The band of the symmetric C-H stretch of CH3 bonded to Si (3 modes per cell) at the reacting site after the step SiMe3(NMe2) → SiMe3* + NMe2* on (2×2)-O/Ru(0001), 0.25 ML in hcp hollow sites (computational cell 1.0 nm² in area) was studied in rev-vdW-DF2 (remark: the product may have lower forms), where its average length of the stretching bonds equals 1.103 angstrom.
The band of the Hf-O stretch of OH bonded to Hf (mixed with the torsion of OH bonded to Hf; one mode per cell) at the reacting site before the step O-H* + InMe3 → O-InMe2* + CH4 on hydroxylated m-HfO2(-111) with 2.3 terminal and 2.3 bridging OH groups per nm² (computational cell 1.3 nm² in area) was studied in PBEsol, where its average length of the stretching bonds equals 2.049 angstrom.